Crystal & Space group & System & Theory & Result \\
\hline
ZrS & P4/nmm & - & rVV10 & DOS within ~0.2 eV of E$_{F}$ 0.710 states/eV per atom; average electron speed at the Fermi level 4.337 10⁵ m/s \\
tetragonal WSiC$_{2}$ & P$\bar{4}$m2, tetragonal & - & DFT-PBEsol & DOS within ~0.2 eV of E$_{F}$ 0.674 states/eV per atom; average electron speed at the Fermi level 4.025 10⁵ m/s; isotropically averaged Drude plasma energy 5.737 eV; ω$_{p}$ (basal plane) 5.948 eV; unscreened plasma frequency along c 5.292 eV; orientationally averaged ρλ figure of merit 7.450 10⁻¹⁶ Ω m² \\
hexagonal ruthenium niobium nitride (RuNbN$_{2}$) & P$\bar{6}$m2, hexagonal & - & DFT-PBEsol & DOS within ~0.2 eV of E$_{F}$ 0.906 states/eV per atom; average electron speed at the Fermi level 2.566 10⁵ m/s; isotropically averaged Drude plasma energy 4.263 eV; ω$_{p}$ (basal plane) 4.055 eV; unscreened plasma frequency along c 4.650 eV; orientationally averaged ρλ figure of merit 8.321 10⁻¹⁶ Ω m² \\
rock-salt LaP & Fm-3m & at 8 GPa & DFT (LDA) & DOS within ~0.2 eV of E$_{F}$ 0.153 states/eV per atom; average electron speed at the Fermi level 3.765 10⁵ m/s; Hill shear modulus 51.73 GPa; Hill-averaged Young's modulus 134.4 GPa; elastic tensor component C$_{11}$ 264.1 GPa; elastic tensor component C$_{12}$ 35.59 GPa \\
hexagonal MgB$_{2}$ & - & - & DFT-PBE & DOS within ~0.2 eV of E$_{F}$ 0.235 states/eV per atom; average electron speed at the Fermi level 8.326 10⁵ m/s \\
rhombohedral tungsten titanium nitride (WTiN) & R3m, rhombohedral & - & DFT (LDA) & DOS within ~0.2 eV of E$_{F}$ 0.553 states/eV per atom; average electron speed at the Fermi level 4.079 10⁵ m/s \\
AlB2-type HfB$_{2}$ & - & - & DFT-PBE & DOS within ~0.2 eV of E$_{F}$ 0.102 states/eV per atom \\
AlB2-type ZrB$_{2}$ & - & pressure: 7.5 GPa & DFT-r2SCAN & DOS within ~0.2 eV of E$_{F}$ 0.097 states/eV per atom \\
Ba & Im-3m & +2.4% uniaxial strain along [111], other dimensions held & DFT (LDA) & DOS within ~0.2 eV of E$_{F}$ 1.236 states/eV per atom; average electron speed at the Fermi level 3.823 10⁵ m/s; isotropically averaged Drude plasma energy 3.414 eV; ω$_{p}$ (basal plane) 3.401 eV; unscreened plasma frequency along c 3.439 eV; orientationally averaged ρλ figure of merit 21.83 10⁻¹⁶ Ω m² \\
rock-salt ScS & Fm$\bar{3}$m, cubic & +0.8% strain applied along the [001] axis & DFT-r2SCAN & DOS within ~0.2 eV of E$_{F}$ 0.521 states/eV per atom; average electron speed at the Fermi level 7.388 10⁵ m/s; isotropically averaged Drude plasma energy 6.681 eV; ω$_{p}$ (basal plane) 6.712 eV; unscreened plasma frequency along c 6.620 eV; orientationally averaged ρλ figure of merit 8.622 10⁻¹⁶ Ω m² \\
Ti2TaC2N & P-3m1 & on the lattice of Hf2TaC2N & DFT-PBEsol & DOS within ~0.2 eV of E$_{F}$ 0.400 states/eV per atom \\
L21 TiNi$_{2}$Ga & - & - & DFT-PBEsol & DOS within ~0.2 eV of E$_{F}$ 0.828 states/eV per atom; average electron speed at the Fermi level 2.900 10⁵ m/s; Hill shear modulus 58.68 GPa; Hill-averaged Young's modulus 159.3 GPa; elastic tensor component C$_{11}$ 219.1 GPa; elastic tensor component C$_{12}$ 169.5 GPa \\
NiAs-type VP & - & - & DFT-PBEsol & DOS within ~0.2 eV of E$_{F}$ 0.593 states/eV per atom; Hill shear modulus 114.5 GPa; Hill-averaged Young's modulus 285.1 GPa; elastic tensor component C$_{11}$ 244.5 GPa; elastic tensor component C$_{12}$ 107.6 GPa; elastic tensor component C$_{13}$ 173.4 GPa \\
CuAl2-type AgIn$_{2}$ & - & - & WC+SOC & DOS within ~0.2 eV of E$_{F}$ 0.389 states/eV per atom \\
Ge2Si & Fm-3m & - & DFT-PBEsol & DOS within ~0.2 eV of E$_{F}$ 0.495 states/eV per atom; average electron speed at the Fermi level 11.88 10⁵ m/s; isotropically averaged Drude plasma energy 10.34 eV; orientationally averaged ρλ figure of merit 5.883 10⁻¹⁶ Ω m²; ω$_{p}$ (basal plane) 10.33 eV; unscreened plasma frequency along c 10.34 eV \\
cubic AgCNi$_{3}$ & Pm$\bar{3}$m, cubic & - & DFT-PBEsol & DOS within ~0.2 eV of E$_{F}$ 0.911 states/eV per atom; spin polarization near the Fermi level 10.15 %; maximum spin magnetic moment on a single atom 0.155 μ_B \\
cubic Ba-Cd compound BaCd & Pm$\bar{3}$m, cubic & - & BLYP & DOS within ~0.2 eV of E$_{F}$ 0.724 states/eV per atom; average electron speed at the Fermi level 6.273 10⁵ m/s; isotropically averaged Drude plasma energy 4.510 eV; orientationally averaged ρλ figure of merit 16.51 10⁻¹⁶ Ω m² \\
AlB2-type TiB$_{2}$ & - & -3% isotropic strain within the (0001) plane & WC & DOS within ~0.2 eV of E$_{F}$ 0.120 states/eV per atom; total energy per atom referenced to zero strain 34.88 meV per atom; average in-plane normal stress (+ tensile, − compressive) -23.27 GPa \\
α-Ga & - & +1% strain applied along the [100] axis & DFT-r2SCAN & DOS within ~0.2 eV of E$_{F}$ 0.172 states/eV per atom; average electron speed at the Fermi level 8.169 10⁵ m/s; isotropically averaged Drude plasma energy 5.754 eV; orientationally averaged ρλ figure of merit 18.80 10⁻¹⁶ Ω m²; axial stress under uniaxial loading (tensile positive) 0.444 GPa \\
tetragonal Cu-W-Al compound CuWAl$_{6}$ & P4/mmm, tetragonal & - & DFT-PBE & DOS within ~0.2 eV of E$_{F}$ 0.629 states/eV per atom \\
hexagonal nickel carbide (Ni$_{3}$C) & P6$_{3}$22, hexagonal & lattice fixed to that of Ni$_{3}$N & DFT-r2SCAN & DOS within ~0.2 eV of E$_{F}$ 0.618 states/eV per atom \\
antiperovskite Sc$_{3}$InN & - & - & DFT-PBEsol & DOS within ~0.2 eV of E$_{F}$ 0.459 states/eV per atom; isotropically averaged Drude plasma energy 2.965 eV; orientationally averaged ρλ figure of merit 19.87 10⁻¹⁶ Ω m² \\
Ru2Si & P-62m & on the lattice of Pd2Si & DFT-PBEsol & DOS within ~0.2 eV of E$_{F}$ 1.207 states/eV per atom; spin polarization near the Fermi level -20.55 %; maximum spin magnetic moment on a single atom 0.363 μ_B \\
hexagonal Ag-Cu-In compound Ag$_{2}$CuIn & P$\bar{6}$m2, hexagonal & - & DFT-PBEsol & DOS within ~0.2 eV of E$_{F}$ 0.257 states/eV per atom; average electron speed at the Fermi level 10.54 10⁵ m/s; Hill shear modulus 27.48 GPa; Hill-averaged Young's modulus 75.41 GPa; elastic tensor component C$_{11}$ 133.5 GPa; elastic tensor component C$_{12}$ 91.16 GPa \\
hexagonal Sr-In compound SrIn$_{2}$ & P6$_{3}$/mmc, hexagonal & - & PW91 & DOS within ~0.2 eV of E$_{F}$ 0.144 states/eV per atom \\
L10 PtZn & - & pressure: 7.5 GPa & DFT (LDA) & DOS within ~0.2 eV of E$_{F}$ 0.201 states/eV per atom; average electron speed at the Fermi level 11.78 10⁵ m/s \\
cubic silver zinc germanide (Ag$_{2}$ZnGe) & F$\bar{4}$3m, cubic & - & DFT-PBEsol & DOS within ~0.2 eV of E$_{F}$ 0.389 states/eV per atom; average electron speed at the Fermi level 8.238 10⁵ m/s \\
TiAlRu2 & P4/mmm & - & DFT-PBEsol & DOS within ~0.2 eV of E$_{F}$ 0.627 states/eV per atom; average electron speed at the Fermi level 3.874 10⁵ m/s; isotropically averaged Drude plasma energy 5.153 eV; ω$_{p}$ (basal plane) 5.372 eV; unscreened plasma frequency along c 4.684 eV; orientationally averaged ρλ figure of merit 9.733 10⁻¹⁶ Ω m² \\
AlB2-type VB2 & P6/mmm & at 10 GPa & DFT-r2SCAN & DOS within ~0.2 eV of E$_{F}$ 0.363 states/eV per atom; average electron speed at the Fermi level 5.309 10⁵ m/s; isotropically averaged Drude plasma energy 6.342 eV; ω$_{p}$ (basal plane) 5.984 eV; unscreened plasma frequency along c 7.003 eV; orientationally averaged ρλ figure of merit 7.095 10⁻¹⁶ Ω m² \\
alpha-Ta2C & P-3m1 & at 3 GPa & DFT-PBE & DOS within ~0.2 eV of E$_{F}$ 0.232 states/eV per atom; average electron speed at the Fermi level 4.512 10⁵ m/s \\
α-Sn & - & +0.8% isotropic strain within the (110) plane & DFT-r2SCAN & DOS within ~0.2 eV of E$_{F}$ 0.035 states/eV per atom; total energy per atom referenced to zero strain 1.258 meV per atom; average in-plane normal stress (+ tensile, − compressive) 0.691 GPa \\
NaCl-type ScSb & - & pressure: 3 GPa & DFT (LDA) & DOS within ~0.2 eV of E$_{F}$ 0.184 states/eV per atom; average electron speed at the Fermi level 7.208 10⁵ m/s \\